When a sheet of Mo2S3Se (-0.75% uniaxial strain along a shortest lattice vector) is calculated with DFT-PBE, the energy relative to the unstrained structure is 0.681 meV/atom and the uniaxial stress as force per unit width (positive for tension) is -0.921 N/m.
When WMoSe₃Te [P3m1] is calculated with SCAN (remark: doubtful: it includes the strain energy of another functional's geometry), the formation enthalpy is -0.44 eV/atom.